DFT results

crystal & theory & remark & result \\
\hline
a-Ge$_{0.3}$Te$_{0.21}$S$_{0.49}$ & r2SCAN+rVV10 & a learned potential made the glass & dens. 3.560 g/cm³; tensile modulus 17.2 GPa; CN_avg 2.62; bond length averaged over all bonds 2.349 Å; formation energy -0.190 eV per atom \\
a-B$_{0.65}$N$_{0.35}$ (2.482 g/cc) & DFT-r2SCAN & a learned potential made the glass & total dielectric constant (electronic + ionic) 9.00 \\
amorphous B40Si26Al20Mg14 oxide & r2SCAN+rVV10 & a learned potential made the glass & dens. 2.440 g/cm³; tensile modulus 68.0 GPa; cation coordination number (mean) 3.81; bond length averaged over all bonds 1.656 Å; formation energy -2.84 eV per atom \\
a-Ga$_{0.2}$Ge$_{0.3}$Sb$_{0.12}$Te$_{0.38}$ & r2SCAN with HSE06's shift & a learned potential made the glass; this method failed a lab check: Tauc gap, between like materials & computed optical band gap (Tauc) 0.636 eV \\
a-Ge$_{0.11}$As$_{0.39}$Sb$_{0.11}$Te$_{0.39}$ & DFT-r2SCAN & a learned potential made the glass & total dielectric constant (electronic + ionic) 23.8 \\
amorphous Sb45Ag5Se50 & r2SCAN with HSE06's shift & a learned potential made the glass & optical constant n at 1550 nm 3.773 \\
amorphous Zn54Sn46 oxide & r2SCAN with HSE06's shift & a learned potential made the glass & optical constant n at 633 nm 2.074 \\
amorphous silicon boron lanthanum oxynitride (B/(Si+B+La) = 0.15, La/(Si+B+La) = 0.11, N/(N+O) = 0.6) & DFT-r2SCAN & a learned potential made the glass & total dielectric constant (electronic + ionic) 8.68 \\
a-Sn$_{0.5}$Ge$_{0.28}$W$_{0.17}$Al$_{0.05}$O$_{2.15}$ & DFT-r2SCAN & a learned potential made the glass & total dielectric constant (electronic + ionic) 11.3 \\
amorphous As50Sb13Te37 & r2SCAN+rVV10 & a learned potential made the glass & dens. 5.435 g/cm³; tensile modulus 22.5 GPa; CN_avg 2.72; formation energy 0.0948 eV per atom \\
a-Sn$_{0.65}$In$_{0.25}$Ga$_{0.1}$O$_x$ & DFT-r2SCAN & a learned potential made the glass & total dielectric constant (electronic + ionic) 14.8 \\
a-Ge$_{0.15}$Sb$_{0.26}$Te$_{0.09}$Se$_{0.5}$ & r2SCAN with HSE06's shift & a learned potential made the glass; this method failed a lab check: Tauc gap, between like materials & computed optical band gap (Tauc) 1.29 eV \\